Calculated properties

[r²SCAN+U] Ga2Mn3O8 (C2/m, no. 12): EFG V_zz (Ga) = -2.34 ×10²¹ V/m², EFG asymmetry parameter η at the Ga site = 0.90, magnitude of the Ga quadrupole coupling constant = 9.69 MHz, maximum gallium nuclear quadrupole resonance (NQR) frequency = 5.46 MHz
[r2SCAN meta-GGA] Sn2IrBaGe (I4mm, no. 107), Sn-119 Moessbauer spectrometry: isomer shift (IS) at the Sn site relative to CaSnO3 or SnO2 = 2.08 mm/s, nuclear quadrupole splitting of Sn = -2.29 mm/s, EFG V_zz (Sn) = 27.6 ×10²¹ V/m², EFG asymmetry parameter η at the Sn site = 0.11